{"formula": "tricobalt boride (100) surface", "sg": "Pnma, orthorhombic", "case": "terminated by Co over B", "xc": "r²SCAN", "isotropic part of the surface stress tensor (positive for tension) [N/m]": 3.1}
{"formula": "Bi2SeSI2", "sg": "Pm, monoclinic", "xc": "r2SCAN+rVV10", "exfoliation energy normalised by in-plane area [meV/Å²]": 12.1, "energy of exfoliation [meV/atom]": 63, "exfoliation energy relative to a lower-energy bulk stacking [meV/Å²]": 12.7}
{"formula": "orthorhombic magnesium silicon nitride", "case": "Li(Mg), in the growth that favours it most", "xc": "r2SCAN with HSE06 band edges", "remark": "further charges may be stable", "formation energy in the 0 charge state with the Fermi level at the valence band maximum [eV]": 1.96, "formation energy in the -1 charge state with the Fermi level at the valence band maximum [eV]": 3.01}
{"formula": "Mg6GeO8 (100) surface", "sg": "Fm-3m, cubic", "case": "terminated by Mg2GeO4 over O, from the bulk band edges", "xc": "r²SCAN", "electron affinity χ [eV]": 1.21}
{"formula": "lanthanum oxyorthosilicate (10-1) surface", "sg": "P2_1/c, monoclinic", "case": "terminated by O over 2 O", "xc": "r²SCAN", "calculated surface band gap [eV]": 4.67}
{"formula": "Na3Cd2AsO6", "sg": "C2/m", "case": "Cd vacancy", "xc": "r2SCAN with HSE06 band edges", "E_ZPL (electron capture, initial charge -1) [eV]": 1.20, "Franck–Condon shift for electron capture at charge -1 [eV]": 0.99, "mean energy of the phonons coupled to electron capture by a center of charge -1 [meV]": 56, "lower bound on the electron–phonon coupling strength (Huang–Rhys S) for electron capture at defect charge -1": 17.6, "classical barrier for nonradiative electron capture in the -1 charge state [eV]": 0.01}
{"formula": "LN-type zinc metastannate", "case": "N(O), in the growth that favours it most", "xc": "r2SCAN with HSE06 band edges", "formation energy (EF = Eg/2) [eV]": 2.78}
{"formula": "Ba2TiS4", "sg": "Pnma, orthorhombic", "case": "Al(Ti)", "xc": "r2SCAN+rVV10 with HSE06 band edges", "remark": "further charges may be stable", "charge-state transition level (+/−) referenced to the VBM [eV]": 0.80, "charge-state transition level (+/−) under the CBM [eV]": 2.15}
{"formula": "CaO2", "sg": "Pna21", "case": "(100) surface, ending in O over Ca", "xc": "r²SCAN", "surface energy per unit area [J m⁻²]": 1.32}
{"formula": "Th5Bi3 (0001) surface", "sg": "P6_3/mcm, hexagonal", "case": "terminated by half a layer of Th over Th3Bi3", "xc": "r2SCAN+rVV10", "surface energy per unit area [J m⁻²]": 1.10}
{"formula": "Sc2FeZnC (001) surface", "sg": "P4/mmm, tetragonal", "case": "terminated by half a layer of FeZn over Sc2C", "xc": "r²SCAN", "work function φ [eV]": 3.87}
{"formula": "Th(HPO3)2", "sg": "P-3m1, trigonal", "xc": "HSE", "calculated Eg (monolayer) [eV]": 7.15}